DFT (r2SCAN) predicts that a (10-10)-oriented MgLaAu4Zn2 surface (R-3m) (6.4 Å thick film) has a density of states within about 0.2 eV of the Fermi level of 0.450 states/eV per atom.
DFT (PBEsol) gives a (100)-oriented Zr4RhGe surface (I422) (9.8 Å thick film) a density of states within about 0.2 eV of the Fermi level of 1.143 states/eV per atom.